1. wurtzite Al0.67Sc0.33N with Mg on 2.08% of the cation sites and Hf on 2.08% of the cation sites, stress-free, one quasi-random Al30Sc16HfMgN48 cell: r2SCAN+rVV10 effective CN of Al 4.0, average bond length of Al 1.907 angstrom, effective CN of Sc 4.0, average bond length of Sc 2.076 angstrom, effective CN of Mg 4.0, average bond length of Mg 2.060 angstrom
2. Au substituting for W in free-standing monolayer 2H-WS2: r2SCAN+rVV10 q at EF = E_VBM + Eg/2 0.00 e
3. layered hexagonal phase of GaN with an erbium cation fraction of 41.7%, constrained to stay flat, stress-free, one quasi-random Ga28Er20N48 cell: r2SCAN+rVV10 V/N_cation 26.69 Å^3, c/a axial ratio 1.320
4. R-type MoSe2 homobilayer with AbA BcB stacking, at -1% biaxial strain, sites lettered from the bottom, anions in capitals: DFT (LDA) (remark: not checked against measurements) E_VBM − E_vac (top side) -5.426 eV, CBM energy referenced to the top-surface vacuum level -4.244 eV
5. CHC(ads) on CO-precovered Rh(111) with a CO areal density of 6.0 × 10^14 cm⁻², 1.01 nm² cell: rev-vdW-DF2 (remark: this method missed its lab check on clean surfaces) ΔE_form (ref. CH4(g) and H2(g)) 2.68 eV, change in E_ads with respect to the pristine surface (positive = less strongly bound) 0.24 eV
6. O at the Σ13 (431)[-111] symmetric tilt grain boundary in bcc Mo, 0.99 solute atoms per nm²: DFT-PBEsol (remark: the same calculation in r2SCAN missed its lab check) strongest-binding-site segregation energy, relative to the most stable site in bulk Mo (negative if bound) -2.21 eV
7. the reaction CoCl* + H* → Co* + HCl* on Co(0001): RPBE//rev-vdW-DF2 (remark: probably too high; no saddle, and the path may rise further; the top lies below the separated reactants or products) energy barrier of the proposed pathway from the isolated adsorbed reactants 1.77 eV
8. CaC2-type LaC2, r2SCAN structure: LAK + Boltzmann transport with a constant relaxation time (remark: the same calculation in r2SCAN missed its lab check on Hall coefficients for a constant mean free path) ordinary low-field Hall coefficient RH for B ∥ a at 295 K (negative for electrons) -3.11 ×10⁻¹⁰ m³/C, low-field ordinary Hall coefficient RH at 295 K for B ∥ c -2.30 ×10⁻¹⁰ m³/C, ordinary Hall coefficient R0 in the weak-field limit at 295 K, averaged over directions (negative for electron-like carriers) -2.84 ×10⁻¹⁰ m³/C
9. B in-diffusion at Al-terminated Al3Ta(110), 1.4 B atoms/nm², from its most stable site up to 2.15 Å deep to that 2.15 to 5 Å deep: RPBE on rescaled rev-vdW-DF2 geometries (remark: not checked against measurements) overall activation energy (no ZPE) 2.64 eV
10. TiF2 adsorbed on Si-terminated C54-TiSi2(111): r2SCAN+rVV10//rev-vdW-DF2 (remark: the same calculation in rev-vdW-DF2 missed its lab check) formation energy relative to Ti(s), HF(g) and H2(g) -3.76 eV
11. CaSi (space group Cmcm): r2SCAN + defect scattering theory (remark: not checked against measurements) Δρ0 per at.% excess Ca, Si-vacancy-compensated, dilute limit 114 uOhm cm
12. β-Si3N4(0001) with 6.0 OH and 6.0 NH per nm², carrying the product of O-H* + Ru(tmm)(CO)3 → O-Ru(CO)3(tmm·H)*, reaction Ru(CO)3(tmm·H)* + H2 → RuH(CO)3* + tmm·H2, 1.50 nm² cell: rev-vdW-DF2//r2SCAN+rVV10 (remark: not checked against measurements; the slab has a lower form) transition-state energy relative to the adsorbed state 1.25 eV, ETS − E(separated reactants) 1.18 eV, reaction energy to the adsorbed products, relative to the separated reactants -0.67 eV, reaction energy to the fully separated products, referenced to the separated reactants 0.53 eV, energy required to desorb the gaseous product 1.20 eV